Calculated properties

At the hybrid DFT (HSE06) level, neutral W on the Zn site (W_{Zn}) in tetragonal Nb6WZn (space group I4/mmm) (32-atom cell) shows an average DOS within approximately ±0.4 eV of the Fermi level of 0.789 states/eV per atom.
According to DFT (PBEsol), the neutral P vacancy (V_{P}) (next to 4 Ga) in monoclinic In2Ga3P3Sb2 (space group Cm) (30-atom cell, from the pure elements) (remark: doubtful) has a formation enthalpy of 1.8 eV.
At the DFT (r2SCAN) level, BaLaCo2O5 (space group P4/mmm) shows a volume of 13 Å³ per atom.
According to mTASK, cubic NaBaSrO6At (space group F-43m) has an effective mass of electrons of 0.65 m0.
According to DFT (r2SCAN), orthorhombic BaCu2Al3 (space group Cmcm) has an average DOS within approximately ±0.4 eV of the Fermi level of 0.262 states/eV per atom.
At the DFT (r2SCAN) level, the neutral Y vacancy (V_{Y}) in cubic Y4FeGa12 (space group Im-3m) (34-atom cell) (remark: doubtful) shows an average DOS within approximately ±0.4 eV of the Fermi level of 0.348 states/eV per atom and a total spin moment per cell of 4.173 μ_B.
According to DFT (r2SCAN), Mg-site Cd (Cd_{Mg}) in monoclinic Mg2PdAu6 (space group C2/m) (1 in 8) has an a-axis lattice constant of 12.46 angstrom, a unit-cell edge length b of 3.968 angstrom, a lattice parameter c of 6.569 angstrom, a ⟨d⟩ from the doped site to its 12 NNs of 2.913 angstrom and a change in average atomic volume of 0.494 %.
At the DFT (PBEsol) level, a (11-20)-oriented surface of hexagonal NbAuAl (space group P-6m2) (8.7 Å film) shows a surface energy per unit area of 1.8 J/m2.
According to DFT-LDA, Sb substituting for S (site 1 of 3) in AgCu2PS4 (space group Pmn21) (1 in 16) (remark: doubtful) has a total spin moment per cell of 0.002 μ_B and a largest local spin magnetic moment μ_spin of 0.000 μ_B.
At the GAM level, monoclinic HgSn3SbP (space group P2_1/m) shows a theoretical band gap Eg of 0.0 eV.
According to DFT (PBEsol), Zr-site Hf (Hf_{Zr}) in monoclinic ordered Zr0.5Ti0.5Au3 (space group C2/m) (1 in 4) has a ΔE_sub of 0.1 eV.
According to DFT (PBEsol), the neutral W vacancy (V_{W}) in hexagonal Nb4WC2N3 (space group P-6m2) (40-atom cell) has an average DOS within approximately ±0.4 eV of the Fermi level of 0.449 states/eV per atom.